Simulation summary

In5AlN3P3 (P3m1), +5.4% shear strain between [0001] and [1-100] by PET-OMat-S (machine-learned potential) -> lowest optical phonon frequency at Γ (imaginary shown as negative) 22.82 cm⁻¹
TiSi2C3 (P3m1, #156) by PET-OMAD-S+D3(BJ) (machine-learned potential) (remark: without LO-TO splitting) -> highest optical phonon frequency at Γ 838 cm⁻¹